{"compound": "Pt3Sn", "space_group": "P63/mmc", "system": "(0001) surface, 9.2 Å film", "method": "TASK", "work function φ [eV]": 4.94}